Simulation summary

1. β-Si3N4, (C(Si) + H(i)) complex, charge 0, spin 1/2, about Cs symmetry, nucleus: N with 1 C at 1.44 Å and 2 Si at 1.77 Å, 1.44 Å from the atom with the most spin: r2SCAN on HSE06 geometries (remark: this charge is never the stable one; the sign means little, as η is near 1) quadrupole coupling eQVzz/h of ¹⁴N 3.05 MHz
2. wurtzite GaN [#186], Ga(N), charge +2, spin 1, about C3v symmetry, nucleus: N with 4 Ga at 1.92 to 1.96 Å, 3.3 Å from the atom with the most spin, mean of 3 alike: r2SCAN on HSE06 geometries quadrupole coupling eQVzz/h of ¹⁴N -0.47 MHz, net spin on the atom (in its Voronoi cell) 0.037 electrons
3. sinoite (Si2N2O), (O(N) + V(N)) complex, charge -1, spin 1/2, about C1 symmetry, nucleus: N with 3 Si at 1.69 to 1.88 Å, 1.88 Å from the atom with the most spin: r2SCAN on HSE06 geometries quadrupole coupling eQVzz/h of ¹⁴N -1.98 MHz, net spin on the atom (in its Voronoi cell) 0.075 electrons
4. wurtzite AlN [P63mc], interstitial N, charge 0, spin 1/2, about Cs symmetry, nucleus: N with 4 Al at 1.85 to 1.92 Å, 3.72 Å from the atom with the most spin, mean of 2 alike: r2SCAN on HSE06 geometries quadrupole coupling eQVzz/h of ¹⁴N -0.64 MHz, net spin on the atom (in its Voronoi cell) 0.021 electrons